ZrPtGe (No. 62); r²SCAN; D_calc 11.60 g/cc; ΔE vs. competing phases 58 meV/atom; atomisation energy per atom 6.15 eV atom⁻¹; total density of states (TDOS) at EF 0.07 per eV per atom
Li8Fe4O11 (No. 1); r²SCAN; D_calc 3.62 g/cc; ΔE vs. competing phases 31 meV/atom; atomisation energy per atom 4.61 eV atom⁻¹
KZn4Sb3O12 (No. 146); r²SCAN; D_calc 5.69 g/cc; ΔE vs. competing phases -17 meV/atom; atomisation energy per atom 4.10 eV atom⁻¹
Ba16RhZr3Ti12O48 (No. 160); r²SCAN; D_calc 6.09 g/cc; ΔE vs. competing phases 3 meV/atom; atomisation energy per atom 6.44 eV atom⁻¹
Hf3B3C (No. 63); r²SCAN; D_calc 11.90 g/cc; ΔE vs. competing phases 38 meV/atom; atomisation energy per atom 7.45 eV atom⁻¹; total density of states (TDOS) at EF 0.25 per eV per atom
Nb5C4 (No. 87); r²SCAN; D_calc 7.66 g/cc; atomisation energy per atom 7.62 eV atom⁻¹; total density of states (TDOS) at EF 0.365 per eV per atom
olivine-type Li2ZnBr4; r²SCAN+rVV10; D_calc 3.95 g/cc; ΔE vs. competing phases -1 meV/atom; atomisation energy per atom 2.98 eV atom⁻¹
TaNb5C6 (No. 12); r²SCAN; D_calc 8.84 g/cc; ΔE vs. competing phases 10 meV/atom; atomisation energy per atom 7.80 eV atom⁻¹; total density of states (TDOS) at EF 0.33 per eV per atom
ReFe15Pt40 (No. 1); r²SCAN; D_calc 17.82 g/cc; ΔE vs. competing phases 81 meV/atom; atomisation energy per atom 5.66 eV atom⁻¹; total density of states (TDOS) at EF 0.66 per eV per atom
MnPd5 (P-62m); r²SCAN; D_calc 10.83 g/cc; ΔE vs. competing phases 30 meV/atom; atomisation energy per atom 4.18 eV atom⁻¹; total density of states (TDOS) at EF 0.76 per eV per atom
Cs2MnBr5 (No. 123); r²SCAN+rVV10; D_calc 4.06 g/cc; ΔE vs. competing phases 17 meV/atom; atomisation energy per atom 3.11 eV atom⁻¹
Y16TaMo15O48 (No. 2); HSE; D_calc 6.54 g/cc
MgTiN2 (R-3m); optB86b-vdW; D_calc 4.25 g/cc; ΔE vs. competing phases -102 meV/atom
La4Sb2O (No. 139); r²SCAN+rVV10; D_calc 6.72 g/cc; ΔE vs. competing phases 78 meV/atom; atomisation energy per atom 5.37 eV atom⁻¹; total density of states (TDOS) at EF 0.74 per eV per atom
HeTi4Ni6Si2 (Cm), no spin; r²SCAN; D_calc 6.49 g/cc; atomisation energy per atom 4.63 eV atom⁻¹; total density of states (TDOS) at EF 0.865 per eV per atom
La3NbSb5 (No. 193); r²SCAN+rVV10; D_calc 7.47 g/cc; ΔE vs. competing phases 42 meV/atom; atomisation energy per atom 4.80 eV atom⁻¹; total density of states (TDOS) at EF 0.43 per eV per atom